DFT results

We ran r2SCAN+rVV10 on a NaCl(100)/Gd3BiO3(100) junction and found that its work of separation W_sep is 0.457 J m⁻², its shortest nearest-neighbour distance across the interface is 2.33 Å and its interface dipole is -1.07 eV.

When a CsPbCl3(100)/WSe2(0001) junction is calculated with r2SCAN+rVV10, the work of separation W_sep is 0.291 J m⁻², the shortest nearest-neighbour distance across the interface is 3.47 Å and the interface dipole is 0.136 eV.

When a PtSi(101)/NiMnSb(111) junction is calculated with r2SCAN+rVV10, the work of separation W_sep is 3.06 J m⁻², the shortest nearest-neighbour distance across the interface is 2.32 Å and the contact potential difference V_CPD is 1.28 eV.

We ran r2SCAN+rVV10 on a K2O(110)/CuGaS2(110) junction and found that its work of separation W_sep is 1.34 J m⁻², its shortest nearest-neighbour distance across the interface is 1.79 Å and its interface dipole is -3.39 eV.

When a rhombohedral MoS2(0001)/Te2O5(001) junction is calculated with r2SCAN+rVV10, the work of separation W_sep is 0.238 J m⁻², the shortest nearest-neighbour distance across the interface is 3.13 Å and the interface dipole is -0.0682 eV.

When Pm-3m YZn(111) on Pnma Fe3C(010) is calculated with r2SCAN+rVV10, the work of separation W_sep is 3.53 J m⁻², the shortest nearest-neighbour distance across the interface is 2.43 Å and the contact potential difference V_CPD is -0.727 eV.

When Pm-3m TbZn(100) on P4/nmm ZrSiS(001) is calculated with r2SCAN+rVV10, the work of separation W_sep is 2.30 J m⁻², the shortest nearest-neighbour distance across the interface is 2.80 Å and the contact potential difference V_CPD is -1.67 eV.

When the Re(0001)–Mo2C(110) interface is calculated with r2SCAN+rVV10, the work of separation W_sep is 4.63 J m⁻², the W_ad (capped at 2γ_metal) is 4.63 J m⁻², the contact angle (CA) is 63.6 deg and the metal–substrate distance is 1.84 Å.

We ran r2SCAN+rVV10 on a SrP(10-10)/Bi12SiO20(110) junction and found that its work of separation W_sep is 1.40 J m⁻², its shortest nearest-neighbour distance across the interface is 2.33 Å and its interface dipole is -0.413 eV.

We ran r2SCAN+rVV10 on a Sr3P4(110)/Ge(100) junction and found that its work of separation W_sep is 1.13 J m⁻², its shortest nearest-neighbour distance across the interface is 2.30 Å and its interface dipole is -1.49 eV.

We ran r2SCAN+rVV10 on a ScPO4(110)/TiO2(100) (P4_2/mnm) junction, coincidence cell 2 and found that its work of separation W_sep is 1.58 J m⁻², its shortest nearest-neighbour distance across the interface is 2.02 Å and its interface dipole is 0.0645 eV.

We ran r2SCAN+rVV10 on an In(101)/NdB6(111) junction, coincidence cell 2 and found that its work of separation W_sep is 0.926 J m⁻², its shortest nearest-neighbour distance across the interface is 2.44 Å and its contact potential difference V_CPD is -0.118 eV.

We ran r2SCAN+rVV10 on a SrTiO3(110)/RbTbS2(0001) junction and found that its work of separation W_sep is 0.260 J m⁻², its shortest nearest-neighbour distance across the interface is 3.06 Å and its interface dipole is 1.98 eV.

We ran r2SCAN+rVV10 on an InSbS3(001)/Ba4Sb2O(001) junction and found that its work of separation W_sep is 0.656 J m⁻², its shortest nearest-neighbour distance across the interface is 2.73 Å and its interface dipole is 1.18 eV.

We ran r2SCAN+rVV10 on a SrMg(111)/TiGe2(010) junction and found that its work of separation W_sep is 1.68 J m⁻², its shortest nearest-neighbour distance across the interface is 2.63 Å and its contact potential difference V_CPD is -1.44 eV.

We ran r2SCAN+rVV10 on an InN(0001)B/SrF2(111) junction, coincidence cell 2 and found that its work of separation W_sep is 1.08 J m⁻², its shortest nearest-neighbour distance across the interface is 2.34 Å and its interface dipole is 1.68 eV.

When a LaRhO3(100)/BP(110) junction is calculated with r2SCAN+rVV10, the work of separation W_sep is 3.27 J m⁻², the shortest nearest-neighbour distance across the interface is 1.42 Å and the interface dipole is -1.24 eV.

When a ZnF2(110)/CdTe(110) junction is calculated with r2SCAN+rVV10, the work of separation W_sep is 0.668 J m⁻², the shortest nearest-neighbour distance across the interface is 2.29 Å and the interface dipole is 1.01 eV.

When a ferroelectric orthorhombic HfO2(210)/ScAl3N4(010) [wurtzite (11-20)] junction is calculated with r2SCAN+rVV10, the work of separation W_sep is 2.05 J m⁻², the shortest nearest-neighbour distance across the interface is 1.81 Å and the interface dipole is 0.145 eV.

When P-4m2 AlGaAs2(001) [zincblende (100)] on Pbca PdS2(001) is calculated with r2SCAN+rVV10, the work of separation W_sep is 0.469 J m⁻², the shortest nearest-neighbour distance across the interface is 2.64 Å and the interface dipole is 0.187 eV.

When Fm-3m Ir(100) on P-4m2 AlInAs2(001) [zincblende (100)] is calculated with r2SCAN+rVV10 (remark: this method failed a lab check: work of separation), the work of separation W_sep is 2.77 J m⁻².

We ran r2SCAN+rVV10 on a LuRh2(110)/InAs(110) junction (remark: this method failed a lab check: work of separation) and found that its work of separation W_sep is 2.55 J m⁻².

We ran r2SCAN+rVV10 on a Cr(110)/AgGaSe2(101) junction (remark: this method failed a lab check: work of separation) and found that its work of separation W_sep is 2.11 J m⁻².

When R-3m Ca2AsI(10-14) on P4mm BaTiO3(100) is calculated with r2SCAN+rVV10, the work of separation W_sep is 1.02 J m⁻², the shortest nearest-neighbour distance across the interface is 2.27 Å and the interface dipole is 0.195 eV.

We ran r2SCAN+rVV10 on a LaSn3(100)/Ba3In2O6(001) junction (remark: this method failed a lab check: work of separation) and found that its work of separation W_sep is 1.10 J m⁻².

We ran r2SCAN+rVV10 on a Sc2O3(110)/ScAlN2(010) [wurtzite (10-10)] junction, coincidence cell 2 and found that its work of separation W_sep is 2.73 J m⁻², its shortest nearest-neighbour distance across the interface is 2.06 Å and its interface dipole is 0.0969 eV.

We ran r2SCAN+rVV10 on a Pt(111)/Ag2BaS2(0001) junction (remark: this method failed a lab check: work of separation) and found that its work of separation W_sep is 1.56 J m⁻².

We ran r2SCAN+rVV10 on P6/mmm MgB2(0001) on I41/amd TiO2(112) (remark: this method failed a lab check: work of separation) and found that its work of separation W_sep is 1.75 J m⁻².

When Pa-3 PdSb2(100) on Fm-3m Au(100) is calculated with r2SCAN+rVV10, the work of separation W_sep is 1.69 J m⁻², the shortest nearest-neighbour distance across the interface is 2.69 Å and the contact potential difference V_CPD is -0.556 eV.

We ran r2SCAN+rVV10 on a BaSb2O6(10-12)/ZnO(11-20) junction and found that its work of separation W_sep is 1.31 J m⁻², its shortest nearest-neighbour distance across the interface is 1.97 Å and its interface dipole is -0.240 eV.

We ran r2SCAN+rVV10 on F-43m ZnSe(110) on Pnma SrY2O4(001) and found that its work of separation W_sep is 0.677 J m⁻², its shortest nearest-neighbour distance across the interface is 1.92 Å and its interface dipole is 1.28 eV.

When an OsP2(010)/Li2Te(111) junction is calculated with r2SCAN+rVV10, the work of separation W_sep is 0.505 J m⁻², the shortest nearest-neighbour distance across the interface is 2.40 Å and the interface dipole is 1.71 eV.